DFT results

## NbTaHf2N4 in No. 187, Sn_Hf, 1 out of 8
DFT-r2SCAN results
a-axis lattice constant: 3.040 angstrom
lattice constant c: 11.20 angstrom
doped-site bond distance d_avg, averaged over the 6 nearest neighbours: 2.396 angstrom
lattice volume change on a per-atom basis: 1.480 %

## Hg2ZnTe3 in C2
DFT-PBEsol results
a-axis lattice constant: 7.449 angstrom
unit cell dimension b: 4.573 angstrom
lattice constant c: 10.05 angstrom
crystal density: 8.249 g/cm³
mean nearest-neighbor separation: 2.687 angstrom
average distance from Zn to its 4 nearest neighbors: 2.676 angstrom

## Y2Sc3N5 in No. 139
DFT-PBEsol results
a-axis lattice constant: 3.292 angstrom
lattice constant c: 23.08 angstrom
crystal density: 5.081 g/cm³
mean nearest-neighbor separation: 2.234 angstrom
average distance from Y to its 6 nearest neighbors: 2.365 angstrom

## Ruddlesden-Popper MnSr2O4
DFT-PBEsol results
a-axis lattice constant: 3.752 angstrom
lattice constant c: 12.43 angstrom
experiment: a = 3.79, c = 12.43 Å (K2MgF4 type)